DFT results

We ran r2SCAN+rVV10 shifted to the HSE06 gap on the cesium thallium selenide CsTlSe [P4/nmm] and found that its long-wavelength index of refraction is 2.57, its ε_∞ is 6.58, its n(589 nm) is 2.94, its long-wavelength birefringence is 0.031, its Δn at 589 nm is 0.076 and its direct absorption onset at α = 1 μm⁻¹ is 1.62 eV. We ran r2SCAN shifted to the HSE06 gap on the potassium sodium zinc germanide K₃NaZn₂Ge₂ [Pm] and found that its long-wavelength index of refraction is 3.13, its ε_∞ is 9.81, its n(589 nm) is 4.56, its long-wavelength birefringence is 0.655, its Δn at 589 nm is 1.362 and its direct absorption onset at α = 1 μm⁻¹ is 1.01 eV. When the barium strontium fluoride Ba₄SrF₁₀ [I4/m] is calculated with r2SCAN shifted to the HSE06 gap, the long-wavelength index of refraction is 1.50, the ε_∞ is 2.24, the n(589 nm) is 1.51, the long-wavelength birefringence is 0.000, the Δn at 589 nm is 0.000 and the V-number is 93. When the silver phosphide Ag₂P₇ [C2/m] is calculated with r2SCAN shifted to the HSE06 gap, the long-wavelength index of refraction is 3.24, the ε_∞ is 10.5, the n(589 nm) is 4.06, the long-wavelength birefringence is 0.026, the Δn at 589 nm is 0.070 and the direct absorption onset at α = 1 μm⁻¹ is 1.87 eV. We ran r2SCAN+rVV10 shifted to the HSE06 gap on C₉H₁₄Br₅Cu₂N [P-1] and found that its long-wavelength index of refraction is 1.98, its ε_∞ is 3.92, its n(589 nm) is 1.63, its long-wavelength birefringence is 0.569, its Δn at 589 nm is 1.178 and its direct absorption onset at α = 1 μm⁻¹ is 1.99 eV. When Ba4PSe2Br [P2/m] is calculated with r2SCAN+rVV10 shifted to the HSE06 gap, the long-wavelength index of refraction is 2.35, the ε_∞ is 5.51, the n(589 nm) is 2.50, the long-wavelength birefringence is 0.070, the Δn at 589 nm is 0.237 and the direct absorption onset at α = 1 μm⁻¹ is 1.36 eV. We ran r2SCAN+U+rVV10 shifted to the HSE06 gap on MnICl [P21/m] and found that its long-wavelength index of refraction is 1.99, its ε_∞ is 3.97, its n(589 nm) is 2.05, its long-wavelength birefringence is 0.049, its Δn at 589 nm is 0.058 and its V-number is 23. When BaPtCl4 [I-4m2] is calculated with r2SCAN+rVV10 shifted to the HSE06 gap, the long-wavelength index of refraction is 1.80, the ε_∞ is 3.22, the n(589 nm) is 1.83, the long-wavelength birefringence is 0.181, the Δn at 589 nm is 0.198 and the V-number is 32. When Fe₂(TeO₃)Cl₂ [P2₁/m] is calculated with r2SCAN+U+rVV10 shifted to the HSE06 gap, the long-wavelength index of refraction is 2.02, the ε_∞ is 4.08, the n(589 nm) is 2.08, the long-wavelength birefringence is 0.140, the Δn at 589 nm is 0.163 and the V-number is 22. When the lithium barium technetium hydride LiBa₂TcH₆ [P-3m1] is calculated with r2SCAN shifted to the HSE06 gap, the long-wavelength index of refraction is 2.30, the ε_∞ is 5.31, the n(589 nm) is 2.49, the long-wavelength birefringence is 0.176, the Δn at 589 nm is 0.259 and the direct absorption onset at α = 1 μm⁻¹ is 2.78 eV. We ran r2SCAN+rVV10 shifted to the HSE06 gap on C₂₀H₁₄SSe [P-1] and found that its long-wavelength index of refraction is 1.88, its ε_∞ is 3.55, its n(589 nm) is 1.94, its long-wavelength birefringence is 0.159, its Δn at 589 nm is 0.169 and its V-number is 23. When the cesium palladium hydride CsPdH [Cmcm] is calculated with r2SCAN+rVV10 shifted to the HSE06 gap, the long-wavelength index of refraction is 2.28, the ε_∞ is 5.18, the n(589 nm) is 2.62, the long-wavelength birefringence is 0.247, the Δn at 589 nm is 0.663 and the direct absorption onset at α = 1 μm⁻¹ is 2.22 eV. When the zinc indium chromium oxide ZnIn₂CrO₆ [P1] is calculated with r2SCAN+U shifted to the HSE06 gap, the long-wavelength index of refraction is 2.21, the ε_∞ is 4.89, the n(589 nm) is 2.38, the long-wavelength birefringence is 0.229, the Δn at 589 nm is 0.372 and the direct absorption onset at α = 1 μm⁻¹ is 2.50 eV. We ran r2SCAN+rVV10 shifted to the HSE06 gap on C12H8IN3 [P-1] and found that its long-wavelength index of refraction is 2.01, its ε_∞ is 4.03, its n(589 nm) is 2.10, its long-wavelength birefringence is 0.491, its Δn at 589 nm is 0.584 and its V-number is 14. When C₃H₅CdCl₃N₂ [C2/c] is calculated with r2SCAN+rVV10 shifted to the HSE06 gap, the long-wavelength index of refraction is 1.74, the ε_∞ is 3.02, the n(589 nm) is 1.76, the long-wavelength birefringence is 0.093, the Δn at 589 nm is 0.101 and the V-number is 39. We ran r2SCAN shifted to the HSE06 gap on the lanthanum tungsten oxide La₂WO₆ [P2₁2₁2₁] and found that its long-wavelength index of refraction is 2.07, its ε_∞ is 4.30, its n(589 nm) is 2.13, its long-wavelength birefringence is 0.006, its Δn at 589 nm is 0.006 and its V-number is 29. We ran r2SCAN shifted to the HSE06 gap on Ca₅TiN₄F₂ [Amm2] and found that its long-wavelength index of refraction is 2.14, its ε_∞ is 4.58, its n(589 nm) is 2.24, its long-wavelength birefringence is 0.010, its Δn at 589 nm is 0.017 and its V-number is 15. We ran r2SCAN+U+rVV10 shifted to the HSE06 gap on MgNi2Cl6 [C2/m] and found that its long-wavelength index of refraction is 1.84, its ε_∞ is 3.40, its n(589 nm) is 1.88, its long-wavelength birefringence is 0.058, its Δn at 589 nm is 0.065 and its V-number is 34. We ran r2SCAN+rVV10 shifted to the HSE06 gap on elpasolite Cs₂NaBiBr₆ and found that its long-wavelength index of refraction is 1.92, its ε_∞ is 3.68, its n(589 nm) is 1.99, its V-number is 17, its direct absorption onset at α = 1 μm⁻¹ is 4.10 eV and its calculated absorption edge offset above E_g is 0.23 eV. We ran r2SCAN+U shifted to the HSE06 gap on MnV₂SbO₈ [Cmmm] and found that its long-wavelength index of refraction is 2.64, its ε_∞ is 6.99, its n(589 nm) is 4.07, its long-wavelength birefringence is 0.431, its Δn at 589 nm is 2.900 and its direct absorption onset at α = 1 μm⁻¹ is 2.12 eV. We ran r2SCAN+rVV10 shifted to the HSE06 gap on C₆H₁₈CoHgN₄S₅Sb₂ [P-1] and found that its long-wavelength index of refraction is 2.22, its ε_∞ is 4.92, its n(589 nm) is 2.37, its long-wavelength birefringence is 0.198, its Δn at 589 nm is 0.297 and its V-number is 8.3. We ran r2SCAN+U shifted to the HSE06 gap on the nickel tantalum oxide NiTaO₄ [I4₁md] and found that its long-wavelength index of refraction is 2.72, its ε_∞ is 7.42, its n(589 nm) is 3.86, its long-wavelength birefringence is 0.113, its Δn at 589 nm is 0.181 and its direct absorption onset at α = 1 μm⁻¹ is 2.14 eV. When Ba2LuNbO6 [Fm-3m] is calculated with r2SCAN shifted to the HSE06 gap, the long-wavelength index of refraction is 2.08, the ε_∞ is 4.31, the n(589 nm) is 2.13, the V-number is 30, the direct absorption onset at α = 1 μm⁻¹ is 4.53 eV and the calculated absorption edge offset above E_g is 0.00 eV. When Na2Fe2OSe2 [I4/mmm] is calculated with r2SCAN shifted to the HSE06 gap, the long-wavelength index of refraction is 2.25, the ε_∞ is 5.06, the n(589 nm) is 2.36, the long-wavelength birefringence is 0.105, the Δn at 589 nm is 0.149 and the V-number is 14.